First-principles data

When the point defect Ti_Ta (site 1 of 2) in Ta3AlB8 [P6/mmm] (1 in 12) is calculated with GGA-PBEsol, the electronic DOS in a window of about ±0.4 eV centered on the Fermi energy is 0.242 states/eV per atom. We ran GGA-PBEsol on Ru2CoNi [Pmmm] and found that its electronic DOS in a window of about ±0.4 eV centered on the Fermi energy is 1.328 states/eV per atom, its spin polarization around the Fermi energy is -5.31 % and its largest local spin magnetic moment μ_spin is 0.956 μB.